Computed values

| Crystal | System | Method | Remark | W_sep, cleavage plane in Ir behind its interfacial layer [J/m²] |
|---|---|---|---|---|
| coincidence interface of Ir(111) with Ti-terminated TiN(111) | domain-matched at 16:13 surface unit cells, 13.9° twist, TiN carrying strains of 0.8% and 0.8% | r²SCAN+rVV10 | not checked against measurements; an idealized interface | 4.50 |